Simulation summary

crystal & symmetry & method & result \\
\hline
SrNiN & Pnma & r2SCAN meta-GGA & mean Bader charge (Sr) 1.43 e; mean Bader charge (Ni) 0.08 e; mean Bader charge (N) -1.51 e \\
CsTlGa2Cl8 & R-3 & r2SCAN+rVV10 & band centre from the valence band top (filled shells, Ga 4s) -7.77 eV; electrons per atom (filled shells, Ga 4p) 1.5; electrons per atom (filled shells, Cl 3p) 5.4; band centre from the valence band top (filled shells, Cl 3p) -1.55 eV \\
KCrVBr6 & P-31c & r2SCAN+U+rVV10 & field gradient Vzz (Br) -21.6 ×10²¹ V/m²; field gradient's asymmetry (Br) 0.95; quadrupole coupling size (Br) 161 MHz; highest NQR line (Br) 91.8 MHz \\
CrP$_4$O$_{12}$ & P2$_1$ & r2SCAN+U & volume 14 Å³/atom \\
NiSn$_4$ & Fddd & r2SCAN meta-GGA & energy of formation 0.0 eV/atom \\
HfFeIrAl & F-43m & r2SCAN meta-GGA & electrons per atom (filled shells, Al 3p) 2.4; band centre from the valence band top (filled shells, Al 3p) -3.70 eV \\
Sr(BF$_4$)$_2$ & C2/m & r2SCAN meta-GGA & elastic constant (C44) 11.9 GPa; elastic constant (C55) 31.3 GPa; elastic constant (C66) 22.7 GPa; elastic constant (C15) 15.6 GPa; elastic constant (C25) -9.3 GPa; elastic constant (C35) 1.6 GPa \\
CePu$_2$O$_6$ & P-3m1 & r2SCAN+U & net moment 0.0 μB/atom \\